* cubic GaAl3P4 (P-43m), interstitial Ta atom (Ta(i)), ordered alloy: HSE06 (remark: a lower state may be missing; this method missed its lab check on levels) ZPL energy for electron capture by the +2 charge state 1.24 eV, Franck-Condon shift dFC for capture of an electron by a center of charge +2 0.19 eV, mean phonon energy Eph for capture of an electron by the +2 charge state 34 meV, lower limit on the Huang–Rhys factor for electron capture by a center of charge +2 5.4, classical CC-diagram barrier to nonradiative electron trapping by a defect of charge +2 1.48 eV, photoluminescence peak energy for radiative recombination of a conduction-band electron with the defect in charge state +2 1.05 eV
* pristine RuAl(110), ordered monolayer of the phosphonic acid C12H24F3O3P (R-PO(OH)2 → RPO3H* + ½ H2, R = 12,12,12-trifluorododecyl): optB88-vdW on rev-vdW-DF2 geometries (remark: this kind of calculation missed its lab check; r2SCAN+rVV10's magnetism here may be an artefact) coverage Γ with the lowest energy per adsorbed molecule (3.19 or 3.99) 3.19 molecules/nm²
* wurtzite BeO (P63mc), vacancy of O next to interstitial H, charge -1, Cs symmetry, atom: the defect's H, with 3 Be as neighbours: r²SCAN highest single-atom vibrational wavenumber with all other atoms frozen 2347 cm^-1, single-atom vibrational frequency along the axis of intermediate stiffness with all other atoms frozen 1638 cm^-1, Einstein wavenumber along the softest principal axis (all other atoms fixed) 1442 cm^-1
* pristine (111) facet of Au, ordered monolayer of the sulfonic acid C4H10O3S (R-SO3H → RSO3* + ½ H2, R = butyl): BEEF-vdW on rev-vdW-DF2 geometries (remark: not checked against measurements; without the herringbone reconstruction; a small difference, which magnifies errors) incremental reaction energy per added molecule (3.43 → 3.92 nm⁻², negative if exothermic) -0.2 eV, incremental reaction energy per added molecule (3.92 → 4.58 nm⁻², negative if exothermic) -0.1 eV
* rhombohedral LaAlO3 (R-3c), Br diffusing interstitially, path: the lowest for long-range travel, charge -1: HSE06 (remark: rough, as the host's stress is far from linear; a rival form or path lies close; an unconfirmed saddle; not checked against measurements) lowest principal value of the migration dipole tensor, P_saddle − ⟨P_ground⟩ with the ground state averaged over its orientations (positive when it dilates the lattice) -3.8 eV, intermediate principal value of the saddle-point elastic dipole tensor relative to the orientation-averaged ground state (positive = expansive) 2.6 eV, max. principal value of the migration dipole tensor, transition state minus orientational average of the ground state (> 0 for expansion) 4.3 eV
* β-Ga2O3, defect pair of substitutional Mg on the Ga site and substitutional F on the O site (Mg(Ga)–F(O)), charge +1, spin 1/2, on the O site with 3 Ga at a mean 1.91 Å and the Ga site with 6 O at a mean 2.00 Å, about C1 symmetry, nucleus: O with 3 Ga at 1.84 to 1.97 Å, 3.04 Å from the atom with the most spin: DD-PBE0 on HSE06 geometries ¹⁷O isotropic hyperfine coupling constant -3.86 MHz, anisotropic ¹⁷O hyperfine coupling constant b (A∥ = a + 2b) -3.76 MHz, ¹⁷O CQ 4.69 MHz, integrated spin magnetization in the atom's Voronoi volume 0.019 electrons
* intermediate of the aqueous Ge(OH)3-OGe(OH)3 + OH⁻ reaction (Ge–O cleavage, GeO2 cluster model), no further explicit waters, etchant at 1 mol/L, associative path; at this point: adduct: B3LYP-D4/C-PCM Ge–O(leaving group) distance 1.927 Å
* cubic InAl3P4 (P-43m), substitutional Ge on the In site (Ge(In)), ordered alloy: HSE06 nearest-neighbor Ge-P distance (charge state +1) 2.36 Å, off-center distance of the Ge dopant, charge state +1 0.02 Å, nearest-neighbor Ge-P distance (charge state 0) 2.43 Å, off-center distance of the Ge dopant, charge state 0 0.01 Å
* bare Co(0001), O atom (in Cl3OW; bonded to W, and to Co of the surface) of reacted WOCl4 (split into Cl3OW (on Co) and Cl (on Co)), coverage 1.19 per nm²: r2SCAN ΔSCF on r2SCAN+rVV10 geometries (remark: its lab check passed, but had no case like this; other products may be lower) O 1s binding energy (referenced to the Fermi level, calibrated to one measured line) 530.18 eV
* Ge–O bond cleavage in GeH(SiH3)2-OH (a cluster model of SiGe) by H3PO4 in aqueous solution, 1 M etchant, 3 more waters treated explicitly, associative channel: ωB97M-V/C-PCM//B3LYP-D4 (remark: this method missed its lab check) overall free-energy barrier ΔG‡ (25 °C, largest climb from the reactants or any earlier minimum) 45.3 kJ mol⁻¹, log10 of the Eyring rate constant per bond (s⁻¹) at 25 °C and 1 M etchant 4.9
* non-crystalline In-Zn oxide of metal composition In:Zn = 1:5, O atom (neighbours Zn at 1.93 Å (which has 4 O), Zn at 1.99 Å (4 O), Zn at 2.04 Å (4 O), Zn at 2.07 Å (5 O)), defect-free, melt-quenched sample 2, broadened by 1 eV, energy scale aligned to the experimental peak of ZnO: r2SCAN with half a core hole (remark: such values missed their lab check; a learned potential made the glass) oxygen K-edge XAS onset (0.25 Mb cross-section threshold) 531.53 eV, E_centroid (O K-edge XAS, 528–548 eV) 538.78 eV, location of the 1st of 5 maxima in the O K-edge absorption cross-section 534.5 eV, energy of the 2nd of 5 maxima in the oxygen K-edge X-ray absorption spectrum 536.2 eV, energy of the 3rd of 5 absorption maxima at the oxygen K edge 537.8 eV, O K-edge NEXAFS peak position (4th of 5) 540.6 eV
* non-crystalline Ga-Zn oxide of metal composition Ga:Zn = 1:2, O atom (bonded to 1 Ga and 3 Zn at 1.85 to 2.20 Å), no defects, quench #6: LAK on r2SCAN geometries (remark: such values missed their lab check; a learned potential made the glass) nuclear quadrupole coupling constant C_Q of ¹⁷O -2.70 MHz